First-principles data

[r2SCAN meta-GGA] Rh2O3(II)-type Al2O3: formation energy = -3.21 eV per atom [expt.: Al2O3 (rhombohedral, R-3c): formation enthalpy = -1675.7 kJ/mol (298 K)]
[HSE06 hybrid DFT] BeAg2GeO4 (space group I-4): net magnetic moment = 0.00 μB per atom
[a learned potential, on a structure that the potential relaxed and DFT didn't] Mo3Na3Sb2As (space group P21/m): volume by a learned potential, on a structure that it relaxed and DFT didn't = 22.25 Å³ per atom, formation energy by a learned potential, on a structure that it relaxed and DFT didn't = -0.268 eV per atom, energy above rivals by a learned potential, on a structure that it relaxed and DFT didn't = 64 meV per atom
[r2SCAN+rVV10] ThMo6Se8 (space group R-3): theoretical band gap = 0.84 eV
[r2SCAN+U] Ta3HfCu3O11 (space group C2/c): theoretical band gap = 2.10 eV
[DFT (PBEsol)] corundum-type Ti2O3 (space group R-3c), (0001) facet: work function = 3.15 eV [expt.: Ti2O3 (R-3c): work function = 3.9 eV (single crystal, (10-12) face, UHV cleaved)]
[HSE06 hybrid DFT] Zn16Mg5Li4Se21Cl4 (space group I-4m2): theoretical least direct gap = 2.70 eV
[HSE06 hybrid DFT] BeZn7TeSe7 (space group R3m): theoretical band gap = 2.29 eV
[HSE06 hybrid DFT] SnNaP (space group R3m): theoretical least direct gap = 2.00 eV
[r2SCAN meta-GGA] Pd6Mg2B (space group P-3m1): volume = 14.6 Å³ per atom
[DD-r2SCANH with spin-orbit coupling] GaAgOS (space group P21/c): excess of the least direct gap over the band gap by DD-r2SCANH = 0.13 eV
[r2SCAN meta-GGA] HfSc2MgCa2O8 (space group P21/c), (001) facet: surface energy = 1.36 J/m²
[r2SCAN meta-GGA] V2GeAs3 (space group C2/m): bulk modulus = 108 GPa
[r2SCAN meta-GGA] Ni6AcLa2B6C3 (space group Immm), (310) facet, no spin: surface energy = 1.45 J/m²
[r2SCAN meta-GGA] In3Te2Se (space group C2/m): formation energy = -0.53 eV per atom
[r2SCAN meta-GGA] Zr4AlC2 (space group P63/mmc): shear modulus = 77 GPa, Young's modulus = 192 GPa
[r2SCAN+D4] TaSc2S6 (space group P-31m): shear modulus = 17 GPa, Young's modulus = 44 GPa
[r2SCAN+rVV10] Mo2Ta7RbN10 (space group P63/mmc): net magnetic moment = 0.00 μB per atom
[r2SCAN meta-GGA] B3C3N2 (space group P-6m2): theoretical least direct gap = 1.66 eV
[r2SCAN+rVV10] Al2MgTe4 (space group Aem2): bulk modulus = 32 GPa
[r2SCAN+rVV10, without spin-orbit coupling, over all directions] GeSi2O6 (space group C2/c): mean electron effective mass = 0.55 electron masses
[r2SCAN meta-GGA] Zn3Ni8MnN3 (space group Pmmm): volume = 10.6 Å³ per atom
[r2SCAN+rVV10] NdKCl4 (space group I41/amd): volume = 27.5 Å³ per atom
[r2SCAN meta-GGA] Mg4Sb2O9 (space group P-3c1), (0001) surface: ionization potential = 6.14 eV
[r2SCAN meta-GGA] CaAg2O4 (space group C2/c): volume = 15.3 Å³ per atom
[a fit to the RPA's screening (on r2SCAN's bands)] Nb2Ba4O9 (space group P63/m): inverse range of the screening = 1.33 Å⁻¹
[r2SCAN+rVV10] MgIn4Te4 (space group C2/m): net magnetic moment = 0.00 μB per atom
[r2SCAN meta-GGA] AcBa2SF5 (space group P4/nmm): density = 5.76 g/cm³, energy above competing phases = 18 meV/atom, cohesive energy = 5.61 eV/atom
[HSE06 hybrid DFT] CuAl3P2Se2 (space group P-4m2): net magnetic moment = 0.00 μB per atom
[r2SCAN meta-GGA] Bi13Tm3O24 (space group P1): density = 9.43 g/cm³, energy above competing phases = 35 meV/atom
[r2SCAN meta-GGA] Ba8PdTa16O87P16 (space group R3): formation energy = -2.92 eV per atom
[RPBE] ZnBa2S3 (space group Pnma), (013) facet: adsorption energy of H by RPBE = 1.45 eV